First-principles data

Calculations on the reaction O-H* + RuO4 → O-RuO3(OH)* at a full inhibitor layer of methanesulfonic acid (bound by MeSO3H + OH* → CH3SO3* + H2O; 3.4 per nm²) on amorphous SiO2 film surface with an areal OH density of 4.1/nm² (1.45 nm² surface unit cell) with r2SCAN+rVV10 (remark: one patch of a glass that a learned potential made; the slab has a lower form) yield a Bader charge of the reacting H atom at the transition state of 0.66 e and a Bader charge of the reacting Ru atom at the transition state of 2.41 e.
Calculations on the reaction O-H* + Hf(NMe2)4 → O-Hf(NMe2)3* + HNMe2 (Hf(NMe2)4 = tetrakis(dimethylamido)hafnium) on hydroxylated m-ZrO2(-111) surface (4.5 bridging OH/nm²) (1.33 nm² surface unit cell) with r2SCAN+rVV10 yield a Bader charge of the reacting H atom at the transition state of 0.57 e, a Bader charge of the reacting Hf atom at the transition state of 2.54 e and a Bader charge of the reacting N atom at the transition state of -1.23 e.
With r2SCAN+rVV10, we obtain for the reaction [C2H3O2]H* + HfCl4 → [C2H3O2]HfCl3* + HCl at a full inhibitor layer of acetic acid (bound by AcOH + OH* → C2H3O2* + H2O; 3.9 per nm²) on amorphous Ta2O5 film surface with an areal OH density of 4.7/nm² (1.27 nm² surface unit cell) (remark: an unconfirmed saddle; one patch of a glass that a learned potential made; the slab has a lower form) a Bader charge of the reacting H atom at the transition state of 0.51 e, a Bader charge of the reacting O atom at the transition state of -1.26 e, a Bader charge of the reacting Hf atom at the transition state of 2.56 e and a Bader charge of the reacting Cl atom at the transition state of -0.53 e.
With r2SCAN+rVV10, we obtain for the reaction O-H* + RuCpEt(CO)2 → O-RuEt(CO)2* + CpH (RuCpEt(CO)2 = dicarbonyl(cyclopentadienyl)(ethyl)ruthenium) on amorphous Al2O3 with 7.2 OH per nm² (1.11 nm² cell) (remark: one patch of a glass that a learned potential made; the slab has a lower form) a Bader charge of the reacting H atom at the transition state of 0.44 e and a Bader charge of the reacting Ru atom at the transition state of 0.99 e.
With r2SCAN+rVV10, we obtain for the reaction N-H* + MoOF4 → N-MoOF3* + HF at a full inhibitor layer of acetic acid (bound by AcOH + NH2* → C2H3O2* + NH3; 4.3 per nm²), less one molecule per cell, on a-Si3N4 surface bearing 4.3 NH2 groups and 4.3 NH groups per nm² (1.16 nm² surface unit cell) (remark: one patch of a glass that a learned potential made; the slab has a lower form) a Bader charge of the reacting H atom at the transition state of 0.62 e, a Bader charge of the reacting Mo atom at the transition state of 2.93 e and a Bader charge of the reacting F atom at the transition state of -0.75 e.
Calculations on the reaction O-H* + Hf(OtBu)4 → O-Hf(OtBu)3* + tBuOH (Hf(OtBu)4 = tetrakis(tert-butoxo)hafnium) at a full inhibitor layer of acetic acid (bound by AcOH + OH* → C2H3O2* + H2O; 6.7 per nm²), less one molecule per cell, on amorphous HfO2 with 6.7 OH per nm² (1.19 nm² cell) with r2SCAN+rVV10 (remark: a surface atom is drawn up, over an unknown barrier; an unconfirmed saddle; one patch of a glass that a learned potential made) yield a Bader charge of the reacting H atom at the transition state of 0.58 e and a Bader charge of the reacting Hf atom at the transition state of 2.64 e.
With r2SCAN+rVV10, we obtain for the reaction CHO2* + H2O → HCOOH + OH* at a full inhibitor layer of HCOOH (bound by HCOOH → CHO2* + ½ H2; 7.6 per nm²) on bare Ru(0001) (1.57 nm² cell) a Bader charge of the reacting H atom at the transition state of 0.68 e.
Calculations on the reaction O-H* + butanal → O-(butanal·H)* on Cu2O(100) with 5.6 bridging OH per 100 Å² (model for the native oxide on copper) (1.43 nm² surface unit cell) with r2SCAN+rVV10 yield a Bader charge of the reacting H atom at the transition state of 0.60 e and a Bader charge of the reacting C atom at the transition state of 0.94 e.